Calculated properties

r2SCAN+rVV10 predicts that the polar Pca2₁ phase of Hf0.5Zr0.5O2 with 3.12 cat.% Ca and compensating vacancies on 1.56% of O sites ((111) film, 0% epitaxial strain, one Zr16Hf15CaO63 SQS supercell) has an effective coordination number of Ca of 6.0, a mean bond length of Ca of 2.299 Å, an effective coordination number of Hf of 6.7, a mean bond length of Hf of 2.129 Å, an effective coordination number of Zr of 6.6 and a mean bond length of Zr of 2.143 Å. r2SCAN+rVV10 gives antipolar orthorhombic (Pbca) ZrO2 doped with 3.12 cat.% Ca, charge-compensated by oxygen vacancies on 1.56% of the O sites (polar-phase (001) in-plane lattice, ε∥ = -2%, this phase in its lowest-energy epitaxial orientation, single quasirandom Zr31CaO63 supercell) an effective coordination number of Ca of 6.0, a mean bond length of Ca of 2.307 Å, an effective coordination number of Zr of 6.7, a mean bond length of Zr of 2.145 Å, an effective coordination number of O of 3.4 and a mean bond length of O of 2.145 Å. r2SCAN+rVV10 gives polar orthorhombic (Pca21) HfO2 with Ca on 3.12% of the cation sites and compensating vacancies on 1.56% of the O sites (clamped to the polar phase's (001) plane at -2% biaxial strain, in its own lowest orientation, one quasi-random Hf31CaO63 cell) an effective coordination number of Ca of 5.9, a mean bond length of Ca of 2.291 Å, an effective coordination number of Hf of 6.7, a mean bond length of Hf of 2.126 Å, an effective coordination number of O of 3.4 and a mean bond length of O of 2.127 Å.